First-principles data

luzonite-type Ga3AlAs4, Ag replacing Al (Ag(Al)), ordered phase of the alloy by r2SCAN meta-GGA → silver Bader net charge at a total defect charge of -1 0.08 e, silver Bader net charge at a total defect charge of -2 0.04 e